First-principles data

r2SCAN+rVV10 gives La2Cu4O7 (C2/m, No. 12) a density of 5.97 g/cm³ and a cohesive energy of 5.28 eV/atom. DFT-r2SCAN gives Li5CuTe3 (Imm2, No. 44) a formation energy of -1.0 eV per atom. DFT-HSE06 gives TlBi3O4Br4 (Amm2, No. 38) a calculated least direct gap of 2.20 eV and a calculated band gap with spin-orbit coupling of 1.85 eV. DFT-PBEsol predicts that Cs3CuCoO5 (C2/m, No. 12) has a volume of 23 Å³ per atom. r2SCAN+U predicts that Cr7O12 (P-1, No. 2) has a net magnetic moment of 0.9 μB per atom. r2SCAN+rVV10 predicts that NaTlSeS2 (Cmc2_1, No. 36) has a net magnetic moment of 0.0 μB per atom. DFT-r2SCAN gives GdTa4C5 (R-3m, No. 166) a largest atomic moment of 6.92 μB, a magnetisation of 0.68 T, a size of the spin polarisation at Fermi level of 3 % and a lead of parallel spins over the best other order of 6 meV per magnetic atom. r2SCAN+rVV10 predicts that BaSrBiS4 (P-1) has a density of 4.77 g/cm³ and a cohesive energy of 4.27 eV/atom. DFT-r2SCAN predicts that Pa2Rh6B (P4/mmm, No. 123) has a density of 13.07 g/cm³, an energy above competing phases of 31 meV/atom, a cohesive energy of 6.68 eV/atom and a states at Fermi level of 0.52 per eV per atom. In experiments on KH2PO4 (I-42d), the band gap is 6.95 eV (298 K). an optimally tuned hybrid gives KH2PO4 (Fdd2) a calculated band gap of 9.9 eV. DFT-r2SCAN predicts that Mg3O(CN2)2 (R3m, No. 160) has a formation energy of -1.1 eV per atom. DFT-r2SCAN gives Mo3SI4 (C2/m, No. 12) (spin-unpolarized) a formation energy of -0.5 eV per atom. PBEsol+DMFT at 600 K with a fixed double counting, paramagnetic gives WMnB (Pnma) (double counting: fixed, kelvin: 600) a paramagnet's gap by DMFT of 0.0 eV, a mass enhancement by DMFT of 2.5, an electronic heat capacity coefficient γ by DMFT, per formula unit of 22.5 mJ/(mol K²), a paramagnet's largest lasting local moment along one axis by DMFT of 1.1 μB and a largest instantaneous local moment along one axis by DMFT of 2.18 μB. r2SCAN+D4 predicts that PH3S (P-1, No. 2) has a density of 1.49 g/cm³ and an energy above competing phases of 48 meV/atom. DFT-PBEsol predicts that Ti2Al (P6_3/mmc, No. 194) has a formation energy of -0.3 eV per atom. the learned potential PET-MAD, at its own relaxed structure and not DFT's gives cubic SrCuO3 a volume in a learned potential, at its own relaxed structure of 11.27 Å³ per atom, a formation energy in a learned potential, at its own relaxed structures of -1.533 eV per atom and an energy above rivals in a learned potential, at its own relaxed structures of 123 meV per atom. DFT-r2SCAN gives Cs2MnP2 (Ibam, No. 72) a volume of 34 Å³ per atom. DFT-r2SCAN gives CaLaFeO4 (I4mm, No. 107) a density of 5.47 g/cm³, an energy above competing phases of 51 meV/atom and a cohesive energy of 6.01 eV/atom. DFT-HSE06 gives GaO (P2_1/m, No. 11) a formation energy of -1.5 eV per atom. constrained RPA (on PBEsol's bands without spin) gives KCu(CO3)F (Pmc2_1, No. 26) a ratio of the cost of moving an electron between two ions to its orbitals' spread by hopping of 1.25, a ratio U/W of the frontier d bands by constrained RPA of 1.24 and a repulsion U in the frontier d bands by constrained RPA of 2.1 eV. r2SCAN+U gives Ni5F12 (C2/m) a volume of 11 Å³ per atom. DFT-PBE predicts that NbO (Pm-3m, No. 221) has a shear modulus of 148.9 GPa and a Young's modulus of 371 GPa. DFT-r2SCAN predicts that Hf2Mn3Si (P6_3/mmc, No. 194) has a formation energy of -0.4 eV per atom. r2SCAN+U predicts that KVMoF6 (P42/mmc) has a calculated least direct gap of 2.94 eV.